DFT results

| Crystal | Symmetry | Functional | Result |
|---|---|---|---|
| YCuAl | P-62m | r²SCAN | field gradient Vzz (Y) -1.57 ×10²¹ V/m²; field gradient's asymmetry (Y) 0.95; field gradient Vzz (Al) 0.64 ×10²¹ V/m²; field gradient's asymmetry (Al) 0.03; quadrupole coupling size (Al) 2.26 MHz; highest NQR line (Al) 0.678 MHz |
| Ca2AgSi3 | No. 69 | r²SCAN | field gradient Vzz (Ag) 14.7 ×10²¹ V/m²; field gradient's asymmetry (Ag) 0.05 |
| CdAsO2F | No. 11 | r²SCAN | field gradient Vzz (Cd) 8.59 ×10²¹ V/m²; field gradient's asymmetry (Cd) 0.35; field gradient Vzz (As) -28.4 ×10²¹ V/m²; field gradient's asymmetry (As) 0.58; quadrupole coupling size (As) 214 MHz; highest NQR line (As) 113 MHz |
| C14H26Cl8Cu2N4O2 | P-1 | r²SCAN+rVV10 | field gradient Vzz (Cu) 18.4 ×10²¹ V/m²; field gradient's asymmetry (Cu) 0.47; quadrupole coupling size (Cu) 98.1 MHz; highest NQR line (Cu) 50.8 MHz; field gradient Vzz (O) -12.0 ×10²¹ V/m²; field gradient's asymmetry (O) 0.68 |
| FrAuCl4 | No. 15 | r²SCAN+rVV10 | field gradient Vzz (Fr) 7.93 ×10²¹ V/m²; field gradient's asymmetry (Fr) 0.22 |
| La2YScO | No. 123 | r²SCAN+rVV10 | field gradient Vzz (La) -16.3 ×10²¹ V/m²; field gradient's asymmetry (La) 0.55; quadrupole coupling size (La) 81.1 MHz; highest NQR line (La) 16.8 MHz; field gradient Vzz (Y) 3.19 ×10²¹ V/m²; field gradient's asymmetry (Y) 0.00 |
| ZrZn2 | No. 191 | r²SCAN | field gradient Vzz (Zr) -11.9 ×10²¹ V/m²; field gradient's asymmetry (Zr) 0.00; quadrupole coupling size (Zr) 50.7 MHz; highest NQR line (Zr) 15.2 MHz; field gradient Vzz (Zn) 5.42 ×10²¹ V/m²; field gradient's asymmetry (Zn) 0.00 |
| rubidium metaarsenite | No. 57 | r²SCAN | field gradient Vzz (Rb) 3.25 ×10²¹ V/m²; field gradient's asymmetry (Rb) 0.22; quadrupole coupling size (Rb) 10.5 MHz; highest NQR line (Rb) 5.29 MHz; field gradient Vzz (As) -32.0 ×10²¹ V/m²; field gradient's asymmetry (As) 0.27 |
| C10H10CdCl2N2S2 | C2/c | r²SCAN+rVV10 | field gradient Vzz (S) 19.5 ×10²¹ V/m²; field gradient's asymmetry (S) 0.17; quadrupole coupling size (S) 32.7 MHz; highest NQR line (S) 16.4 MHz; field gradient Vzz (Cl) 9.56 ×10²¹ V/m²; field gradient's asymmetry (Cl) 0.36 |
| Cs9AlO4 | No. 140 | r²SCAN+rVV10 | field gradient Vzz (Al) -0.30 ×10²¹ V/m²; field gradient's asymmetry (Al) 0.00; quadrupole coupling size (Al) 1.08 MHz; highest NQR line (Al) 0.323 MHz; field gradient Vzz (O) 0.92 ×10²¹ V/m²; field gradient's asymmetry (O) 0.82 |
| C15H14CuIN6O2 | No. 2 | r²SCAN+rVV10 | field gradient Vzz (Cu) -4.50 ×10²¹ V/m²; field gradient's asymmetry (Cu) 0.91; quadrupole coupling size (Cu) 23.9 MHz; highest NQR line (Cu) 13.5 MHz; field gradient Vzz (I) 24.6 ×10²¹ V/m²; field gradient's asymmetry (I) 0.73 |
| Ti2NbS6 | No. 12 | r²SCAN+rVV10 | field gradient Vzz (Ti) -2.50 ×10²¹ V/m²; field gradient's asymmetry (Ti) 0.16; quadrupole coupling size (Ti) 14.9 MHz; highest NQR line (Ti) 3.19 MHz; field gradient Vzz (Nb) -5.67 ×10²¹ V/m²; field gradient's asymmetry (Nb) 0.28 |
| CaPd6Au2 | No. 136 | r²SCAN | field gradient Vzz (Ca) 0.66 ×10²¹ V/m²; field gradient's asymmetry (Ca) 0.06; quadrupole coupling size (Ca) 0.651 MHz; highest NQR line (Ca) 0.139 MHz |
| Zn2NBr | No. 33 | r²SCAN | field gradient Vzz (N) -0.76 ×10²¹ V/m²; field gradient's asymmetry (N) 0.44; quadrupole coupling size (N) 0.374 MHz; highest NQR line (N) 0.321 MHz; field gradient Vzz (Br) 8.60 ×10²¹ V/m²; field gradient's asymmetry (Br) 0.94 |
| CoPd2Te6 | C2/m | r²SCAN+rVV10 | field gradient Vzz (Co) 2.02 ×10²¹ V/m²; field gradient's asymmetry (Co) 0.52; quadrupole coupling size (Co) 20.5 MHz; highest NQR line (Co) 4.27 MHz; field gradient Vzz (Pd) 2.29 ×10²¹ V/m²; field gradient's asymmetry (Pd) 0.25 |
| ZrFeCoP2 | No. 119 | r²SCAN | field gradient Vzz (Co) 1.06 ×10²¹ V/m²; field gradient's asymmetry (Co) 0.00; quadrupole coupling size (Co) 10.8 MHz; highest NQR line (Co) 2.31 MHz; field gradient Vzz (P) 4.82 ×10²¹ V/m²; field gradient's asymmetry (P) 0.25 |
| CuAuAl4 | No. 123 | r²SCAN | field gradient Vzz (Al) 0.64 ×10²¹ V/m²; field gradient's asymmetry (Al) 0.64; quadrupole coupling size (Al) 2.26 MHz; highest NQR line (Al) 0.634 MHz |
| Cs2PbF6 | No. 164 | r²SCAN | field gradient Vzz (F) 13.2 ×10²¹ V/m²; field gradient's asymmetry (F) 0.05 |
| Cs3Ga2S4 | No. 15 | r²SCAN+rVV10 | field gradient Vzz (Ga) -2.85 ×10²¹ V/m²; field gradient's asymmetry (Ga) 0.98; quadrupole coupling size (Ga) 11.8 MHz; highest NQR line (Ga) 6.78 MHz |
| SrRh2Al3 | No. 63 | r²SCAN | field gradient Vzz (Sr) -5.28 ×10²¹ V/m²; field gradient's asymmetry (Sr) 0.82; quadrupole coupling size (Sr) 38.9 MHz; highest NQR line (Sr) 6.12 MHz; field gradient Vzz (Rh) -11.4 ×10²¹ V/m²; field gradient's asymmetry (Rh) 0.12 |
| ScHf3Zr3N8 | R-3m | r²SCAN | field gradient Vzz (Sc) 0.32 ×10²¹ V/m²; field gradient's asymmetry (Sc) 0.00; quadrupole coupling size (Sc) 1.68 MHz; highest NQR line (Sc) 0.359 MHz; field gradient Vzz (Hf) -6.05 ×10²¹ V/m²; field gradient's asymmetry (Hf) 0.90 |
| C7H6Cl2O3S | No. 2 | r²SCAN+rVV10 | field gradient Vzz (S) -26.2 ×10²¹ V/m²; field gradient's asymmetry (S) 0.67; quadrupole coupling size (S) 43.9 MHz; highest NQR line (S) 23.6 MHz |
| SrFeHf2N4 | No. 63 | r²SCAN | field gradient Vzz (Hf) 5.99 ×10²¹ V/m²; field gradient's asymmetry (Hf) 0.91; quadrupole coupling size (Hf) 488 MHz; highest NQR line (Hf) 95.2 MHz |
| Fe2Co | P21/m | r²SCAN | field gradient Vzz (Co) 1.56 ×10²¹ V/m²; field gradient's asymmetry (Co) 0.81; quadrupole coupling size (Co) 15.9 MHz; highest NQR line (Co) 3.16 MHz |
| EuYbInS4 | No. 62 | r²SCAN+rVV10 | field gradient Vzz (Eu) 1.96 ×10²¹ V/m²; field gradient's asymmetry (Eu) 0.54; quadrupole coupling size (Eu) 42.8 MHz; highest NQR line (Eu) 12.2 MHz; field gradient Vzz (In) -5.66 ×10²¹ V/m²; field gradient's asymmetry (In) 0.45 |
| LaYCl6 | No. 148 | r²SCAN+rVV10 | field gradient Vzz (Cl) 5.31 ×10²¹ V/m²; field gradient's asymmetry (Cl) 0.35; quadrupole coupling size (Cl) 10.5 MHz; highest NQR line (Cl) 5.35 MHz |
| Sc8P3NSe4 | No. 166 | r²SCAN | field gradient Vzz (P) 0.47 ×10²¹ V/m²; field gradient's asymmetry (P) 0.65; field gradient Vzz (N) 0.22 ×10²¹ V/m²; field gradient's asymmetry (N) 0.00; quadrupole coupling size (N) 0.107 MHz; highest NQR line (N) 0.080 MHz |
| Er3BeCrS7 | No. 173 | r²SCAN | field gradient Vzz (Be) 0.113 ×10²¹ V/m²; field gradient's asymmetry (Be) 0.00; quadrupole coupling size (Be) 0.144 MHz; highest NQR line (Be) 0.072 MHz; field gradient Vzz (Cr) -1.09 ×10²¹ V/m²; field gradient's asymmetry (Cr) 0.00 |
| BaAgBSe3 | No. 12 | r²SCAN+rVV10 | field gradient Vzz (Ag) -18.2 ×10²¹ V/m²; field gradient's asymmetry (Ag) 0.24; field gradient Vzz (Ba) 4.76 ×10²¹ V/m²; field gradient's asymmetry (Ba) 0.08; quadrupole coupling size (Ba) 27.2 MHz; highest NQR line (Ba) 13.6 MHz |
| Li2Mn(SO4)2·2H2O | No. 14 | r²SCAN+U+rVV10 | field gradient Vzz (Li) 0.075 ×10²¹ V/m²; field gradient's asymmetry (Li) 0.37; quadrupole coupling size (Li) 0.072 MHz; highest NQR line (Li) 0.037 MHz; field gradient Vzz (Mn) 1.88 ×10²¹ V/m²; field gradient's asymmetry (Mn) 0.94 |
| Cs2KGeBr5 | No. 36 | r²SCAN+rVV10 | field gradient Vzz (K) 1.61 ×10²¹ V/m²; field gradient's asymmetry (K) 0.41; quadrupole coupling size (K) 2.35 MHz; highest NQR line (K) 1.21 MHz; field gradient Vzz (Ge) -5.84 ×10²¹ V/m²; field gradient's asymmetry (Ge) 0.32 |
| SrCl2·2H2O | C2/c | r²SCAN+rVV10 | field gradient Vzz (Sr) 4.21 ×10²¹ V/m²; field gradient's asymmetry (Sr) 0.28; quadrupole coupling size (Sr) 31.1 MHz; highest NQR line (Sr) 5.15 MHz; field gradient Vzz (O) -12.8 ×10²¹ V/m²; field gradient's asymmetry (O) 0.87 |